Simulation summary

Calculations on a (001) slab of Sr3Si2As4 (C2/c, no. 15) (9.3 Å slab) with GGA-PBEsol yield a conduction band minimum below the vacuum level of 3.33 eV.
With GGA-PBEsol, we obtain for a (001) slab of sodium hexafluoroscandate (P21/c, no. 14) (8.1 Å slab) a conduction band minimum below the vacuum level of 1.17 eV.
Calculations on a (110) slab of ZnCd2Se3 (Cmc21, no. 36) (4.1 Å slab) with GAM yield a conduction band minimum below the vacuum level of 3.61 eV.
Calculations on the (10-11) surface of MgHfO3 (R-3) (13.1 Å film) with r²SCAN+D3(BJ) yield a conduction band minimum below the vacuum level of 2.21 eV.
With HSE06 hybrid DFT, we obtain for a (11-20) slab of TlYGeBr6 (P312, no. 149) (14.4 Å slab) a conduction band minimum below the vacuum level of 2.81 eV.
Calculations on the (101) surface of SrGaAlSe4 (P4/nbm) (9.6 Å film) with r²SCAN+rVV10 yield a conduction band minimum below the vacuum level of 3.57 eV.
With GGA-PBEsol, we obtain for the (11-20) surface of wurtzite AlP (P63mc) (3.9 Å film) a conduction band minimum below the vacuum level of 3.85 eV.
With GGA-PBEsol, we obtain for a (010) slab of HgAg2SiS3Te (Cm, no. 8) (7.9 Å slab) a conduction band minimum below the vacuum level of 4.31 eV.